Calculated properties

| Compound | Symmetry | Case | Functional | Remark | Result | observed |
|---|---|---|---|---|---|---|
| tetragonal silver indium sulfide | - | - | HSE06 hybrid DFT | - | cell length a 5.915 angstrom; length of lattice vector c 11.35 angstrom; calculated density 4.797 g/cm^3; ⟨d$_{NN}$⟩ 2.502 angstrom; minimum first-shell distance around Ag 2.580 angstrom; distance from silver to the furthest atom in its first coordination sphere 2.580 angstrom | a = 5.828, c = 11.19 Å (chalcopyrite, 298 K, low-temperature form), density = 5 g/cm³ (chalcopyrite, X-ray) |
| TlMg₃N | Pm3̄m | - | r2SCAN meta-GGA | - | formation energy -0.43 eV/atom | - |
| PtAl$_4$Sn | P4/mmm | - | HSE12s | - | atomic volume 19.7 Å³ per atom | - |
| Hf2V3Pt | R-3m | -1.5% uniaxial strain along [0001] | PET-OMAD-S (machine-learned potential) | - | strain energy 2.233 meV atom⁻¹; applied uniaxial stress (σ > 0 for tension) -2.984 GPa | - |
| CsPOBrCl$_3$ | P1 | - | GGA-PBEsol | - | Debye temperature from elastic constants 107.5 K | - |
| CaGe$_4$O$_9$ | C2 | biaxially strained by +0.5% in the (010) plane | r2SCAN meta-GGA | - | static relative permittivity 11.8 | - |
| Mn$_2$CdSi | P4/mmm | - | optPBE-vdW | - | net magnetization 1.17 μB/atom | - |
| MoSi2-type FeAl$_2$ | I4/mmm | - | optPBE-vdW | - | atomic volume 12.9 Å³ per atom | - |
| IrRu | R$\bar{3}$m | - | HSE06 hybrid DFT | - | computed energy gap 0.00 eV | - |
| Nb$_3$MoS$_5$Se$_3$ | P3m1 | - | r2SCAN meta-GGA | doubtful: it includes the strain energy of another functional's geometry | formation energy -1.01 eV/atom | - |
| ordered Ti$_3$In$_{0.5}$Ga$_{0.5}$ | P$\bar{6}$m2 | - | r2SCAN+SOC | - | density of states within about 0.2 eV of the Fermi energy 0.814 states/eV per atom | - |
| ZnGeN2 | I-42d | - | GGA-PBEsol | - | lowest optical phonon frequency at Γ (imaginary shown as negative) 165.3 cm⁻¹ | - |
| CaMgPH | R$\bar{3}$m | - | HSE03 | - | computed energy gap 1.87 eV | - |
| SnSiC | P$\bar{3}$m1 | with the lattice vectors of GeSiC | HSE12s | - | lowest optical phonon frequency at Γ (imaginary shown as negative) 31.53 cm⁻¹ | - |
| BeZnSnSiAs$_4$ | I$\bar{4}$ | - | r2SCAN meta-GGA | - | electron effective mass m* 0.29 m₀ | - |
| Cs$_2$RbPF$_6$ | Fm$\bar{3}$m | - | HSE06 hybrid DFT | - | lowest optical phonon frequency at Γ (imaginary shown as negative) -233.0 cm⁻¹ | - |